1. delafossite LaCuO₂, Er replacing La (Er_La), 1 in 13: DFT (r2SCAN) net spin moment of the cell 3 μB, largest spin moment on one atom 2.910 μB
2. MgSc2Sn (P4/mmm), neutral Sc-on-Sn antisite, 32-atom cell, from the pure elements: hybrid DFT (HSE06) (remark: doubtful: it includes the strain energy of another functional's geometry) formation energy 2.52 eV
3. LaSc5Zn4, (101) film, about 10 Å thick (on the ordered crystal's own axes): hybrid DFT (HSE06) density of states within about 0.2 eV of the Fermi level 0.726 states/eV per atom
4. monoclinic FeCr₂Se₄(110) surface (#12), 17.0 Å film: DFT (r2SCAN) calculated band gap 0.00 eV
5. monoclinic Cr₂Ga₂SeS₅ (#8): optB88-vdW net magnetic moment 0.60 μB/atom
6. cubic TiCu₅ (#216): DFT (PBEsol) (remark: doubtful: the average over energy may be far from the value at the Fermi level itself, and can even change the other way) density of states within about 0.4 eV of the Fermi level 0.598 states/eV per atom
7. GaBP2 (Pm), neutral Li interstitial, 24-atom cell, from the pure elements: hybrid DFT (HSE06) (remark: doubtful: it includes the strain energy of another functional's geometry) formation energy 1.13 eV
8. tetragonal WMo₈ (#139), neutral W antisite on the Mo site (W_Mo) (next to 8 Mo), 27-atom cell, W-rich: hybrid DFT (HSE06) (remark: doubtful: it includes the strain energy of another functional's geometry) formation energy 0.00 eV
9. orthorhombic Cs₂PdTe₂ (#55): DFT (r2SCAN) bulk modulus 22 GPa
10. monoclinic Ni₃PdTi₄ (#8): DFT (PBEsol) density 7.265 g/cm³, mean distance to the nearest neighbour 2.533 Å, lattice constant a 5.391 Å, lattice constant b 8.593 Å, lattice constant c 5.204 Å, β of the conventional cell 116.0 °
11. triclinic Sb₆Se₂Te₇ (#1): DFT-LDA calculated gap between filled and empty levels 0.152 eV
12. MnPt2Ag (P2/m), Cu substituting for Pt, 1 in 16: DFT (r2SCAN) lattice constant a 2.817 Å, lattice constant b 2.817 Å, lattice constant c 7.750 Å, mean distance from the doped site to its 12 nearest neighbours 2.767 Å, change in volume per atom -0.507 %
13. Ba2TiTaO6 (Fm-3m), Hf substituting for Ta, 1 in 4: DFT (r2SCAN) density of states within about 0.4 eV of the Fermi level 0.221 states/eV per atom
14. tetragonal Mg₃La₄Ag (#123), Hg replacing Ag (Hg_Ag), 1 in 4: OFR2 density of states within about 0.4 eV of the Fermi level 1.073 states/eV per atom
15. monoclinic Zn₃STe₂ (#9): hybrid DFT (HSE06) formation energy -0.69 eV/atom
16. orthorhombic europous chloride(010) surface (#62), 6.6 Å film: hybrid DFT (HSE06) net magnetic moment 2.33 μB/atom